Simulation summary

gas-phase reaction Ir(iPr-amd)(cod) → Ir(cod) + iPr-amd, cod: 1,5-cyclooctadiene, iPr-amd: N,N'-diisopropylacetamidinato by PBE0-D3(BJ) → Ir-N distance to the leaving ligand in the reactant 2.084 Å, total Wiberg-Mayer bond order to the leaving ligand 0.87, Bader charge on the leaving ligand in the reactant -0.44 e, electronic dissociation energy to unrelaxed fragments 526 kJ/mol
gas-phase reaction Ir(guan)3 → Ir(guan)2 + guan, guan: N,N'-diisopropyl-2-dimethylamidoguanidinato by PBE0-D3(BJ) → Ir-N distance to the leaving ligand in the reactant 2.105 Å, total Wiberg-Mayer bond order to the leaving ligand 0.90, Bader charge on the leaving ligand in the reactant -0.43 e, electronic dissociation energy to unrelaxed fragments 539 kJ/mol